Calculated properties

[DFT-PBEsol] Cs2F5GaHLi (space group #8): avg. distance from F to its 2 NNs = 1.971 Å, avg. distance from H to its 2 NNs = 1.973 Å